Computed values

Co₅AlCu (space group I4mm), +1.6% biaxial strain in the (001) plane, other dimensions held
functional: EAM (force field)
remark: doubtful: it relaxed to a cell whose proportions differ from the given one's by over 8%
E(ε) − E(0): 4.499 meV per atom
mean biaxial stress (tension positive): 3.686 GPa